DFT results

At the PBEsol level, WSiC2 [P3m1] (-1.2% biaxial strain in the (0001) plane) shows a (0001) out-of-plane strain of 0.636 %.
At the PBEsol level, Hf5CN4 [#166] (biaxial ε_∥ = +3%, (0001) plane) shows a (0001) out-of-plane strain of -2.158 %.
According to LDA, In3AlPAs3 [R3m] (+0.75% biaxial strain in the (0001) plane) has a (0001) out-of-plane strain of -0.448 %.
According to PBE, ordered Sc0.5Ga0.5N [#166] (biaxial ε_∥ = -1%, (0001) plane) has a (0001) out-of-plane strain of 0.444 %.
At the PBE level, TiFe3O6 [#146] (biaxial ε_∥ = +1%, (0001) plane) shows a (0001) out-of-plane strain of -0.958 %.
According to PBE, ordered W0.5Mo0.5N [#187] (biaxial ε_∥ = -1%, (0001) plane) has a (0001) out-of-plane strain of 0.731 %.
According to rev-vdW-DF2, boron nitride (BN) [#187] (biaxial ε_∥ = -3%, (0001) plane) has a (0001) out-of-plane strain of -0.216 %.
At the PBEsol level, RbLaAsCl [#160] (biaxial ε_∥ = -1%, (0001) plane) shows a (0001) out-of-plane strain of 0.886 %.
According to PBE+D3(BJ), ordered GaSe0.625S0.375 [#156] (biaxial ε_∥ = -3%, (0001) plane) has a (0001) out-of-plane strain of 1.750 %.
According to LDA, RuNi [#166] (biaxial ε_∥ = +1.6%, (0001) plane) (remark: doubtful) has a (0001) out-of-plane strain of -0.972 %.
At the PBE level, BAlSb2 [#160] (biaxial ε_∥ = +1%, (0001) plane) shows a (0001) out-of-plane strain of -0.396 %.
At the PBE+D3(BJ) level, ordered In0.5Ga0.5S [#160] (biaxial ε_∥ = +2%, (0001) plane) shows a (0001) out-of-plane strain of -1.347 %.